Simulation summary

Formula; Symmetry; Method; Result
CoTiTe; F-43m; LDA; "density 8.06 g/cm³; energy above competing phases 90 meV/atom; states at Fermi level 1.50 per eV per atom"
TmTa2B6; P6/mmm; r2SCAN; "density 11.34 g/cm³; energy above competing phases 41 meV/atom; states at Fermi level 0.20 per eV per atom"
MgPtSi; Pnma; r2SCAN; "density 8.58 g/cm³; energy above competing phases 5 meV/atom; cohesive energy 4.79 eV/atom; states at Fermi level 0.28 per eV per atom"
Pt2Mo-type MoNi2; -; r2SCAN; "density 9.83 g/cm³; energy above competing phases 6 meV/atom; cohesive energy 5.02 eV/atom; states at Fermi level 0.69 per eV per atom"